First-principles data

LaBiAl2O6 (P4/nbm); DFT-PBE; volume per atom 11 Å³/atom
rhombohedral C6 Si3 Sn1 (#160); rev-vdW-DF2; electronic density of states near the Fermi level (within about 0.2 eV) 0.209 states/eV per atom
hexagonal Mo1 S1 Se1 (#187), +1% biaxial strain in the (0001) plane; PBE+D3(BJ); lattice parameter along the a axis 3.243 Å; cell length c 12.35 Å; density ρ 6.111 g/cm^3; ⟨d_NN⟩ 2.471 Å; min. Se–1NN distance 2.521 Å; longest Se bond length in the first coordination shell 2.521 Å
monoclinic C2 Cr1 Mo1 S2 (#10); MACE-MPA-0 (machine-learned potential); volume per atom 13 Å³/atom
trigonal Hf1 Mo2 N6 W3 (#164), at 8 GPa; DFT (LDA); electronic density of states near the Fermi level (within about 0.4 eV) 0.374 states/eV per atom
tetragonal Li2 Te2 V1 (#115); PET-OMat-S (machine-learned potential); elastic stiffness constant C44 7.36 GPa; Hill-averaged Poisson ratio 0.336; longitudinal wave velocity of the polycrystalline aggregate 3.016 km/s; speed of sound (shear waves, polycrystal) 1.498 km/s; Debye temperature Θ_D from the average sound velocity 167.5 K
B2 TaRu (#221); DFT-PBEsol; electronic density of states near the Fermi level (within about 0.2 eV) 1.489 states/eV per atom
MoAsI (R3m), +2% uniaxial strain along [1-100], other dimensions held; PBE+D3(BJ); electronic density of states near the Fermi level (within about 0.2 eV) 0.245 states/eV per atom; average band velocity magnitude at E_F 3.383 10⁵ m/s; elastic strain energy 3.648 meV atom⁻¹; uniaxial stress (tension positive) 2.803 GPa
hexagonal Ge6 Mn3 Nb3 Y1 (#183); PET-OMat-S (machine-learned potential); volume per atom 17 Å³/atom
AlB3P4 (P-43m), +1.5% uniaxial strain along [111]; GFN1-xTB (tight binding); calculated electronic band gap 0.4 eV
monoclinic Ge1 Ni2 Pd2 Si3 (#6); MACE-MPA-0 (machine-learned potential); K_0 150 GPa
tetragonal Co1 Fe4 Pt3 (#139), +2.4% biaxial strain in the (001) plane; DFT (r2SCAN); total magnetic moment per atom 2.0 μB per atom
rhombohedral O12 W1 Y6 (#148); DFT (r2SCAN) (remark: doubtful: it includes the strain energy of another functional's geometry); formation energy per atom -3.7 eV per atom [experimental value: formation enthalpy -6694 kJ/mol, or -3.6515 eV/atom]
rhombohedral As1 C1 Nb1 Ti1 (#160); PET-OMat-S (machine-learned potential); elastic stiffness constant C44 88.75 GPa; Hill-averaged Poisson ratio 0.311; longitudinal wave velocity of the polycrystalline aggregate 6.450 km/s; speed of sound (shear waves, polycrystal) 3.379 km/s; Debye temperature Θ_D from the average sound velocity 465.3 K
monoclinic CuC₅N₃H₄S (#4); hybrid DFT (HSE06); calculated smallest valence-to-conduction band gap at the same k-point 2.545 eV
hexagonal Mo3 Re1 S8 (#187); optB88-vdW; electronic density of states near the Fermi level (within about 0.4 eV) 0.257 states/eV per atom
hcp magnesium metal (#194), at 8 GPa; DFT-PBE; electronic density of states near the Fermi level (within about 0.2 eV) 0.379 states/eV per atom
Ta2Mo2S5Se3 (Pm), +1% biaxial strain in the (001) plane; DFT-PBE; calculated electronic band gap 0.0 eV
orthorhombic Co2 Fe1 P2 W1 (#26), -1.5% biaxial strain in the (001) plane; DFT-PBE; calculated electronic band gap 0.0 eV
orthorhombic Mo1 S9 W2 (#65); DFT-PBE; electronic density of states near the Fermi level (within about 0.4 eV) 0.580 states/eV per atom
tetragonal C5 Ge1 Si4 (#119), -2.4% uniaxial strain along [110]; DFT (LDA); harmonic mean of the directional hole effective masses 0.486 m0; elastic strain energy 6.124 meV atom⁻¹; uniaxial stress (tension positive) -7.737 GPa
AlGaZnO4 (R3m); SevenNet-l3i5 (machine-learned potential); formation energy per atom -2.0 eV per atom
hexagonal Cr6 Ge6 Zr1 (#191); DFT-PBE; lattice parameter along the a axis 5.053 Å; cell length c 8.292 Å
Pt6Ge2Si (P-6), -0.8% biaxial strain in the (11-20) plane; DFT (r2SCAN); electronic density of states near the Fermi level (within about 0.2 eV) 0.190 states/eV per atom; elastic strain energy 0.286 meV atom⁻¹; average in-plane normal stress (+ tensile, − compressive) -0.467 GPa